Rh3P2 (space group P-4m2) | optB88-vdW//rev-vdW-DF2 (remark: not checked against measurements; has imaginary modes) | harmonic enthalpy of formation at 298 K (from solid Rh and black phosphorus) -0.624 eV/atom
RhBr$_3$ (space group C2/m) | RPBE//rev-vdW-DF2 (remark: not checked against measurements; has imaginary modes) | harmonic enthalpy of formation at 298 K (from solid Rh and Br2 gas at 1 bar) -0.381 eV/atom